Computed values

| Compound | Symmetry | System | Functional | Remark | Result |
|---|---|---|---|---|---|
| Li2Ta2SeS3 | P3m1 | +1.5% uniaxial strain along [1-100], other dimensions held | HISS | - | calculated band gap Eg 1.18 eV |
| In7PAs4Sb2 | R3m | - | r2SCAN meta-GGA | doubtful | c-axis lattice thermal conductivity at 300 K 9.476 W/(m K) |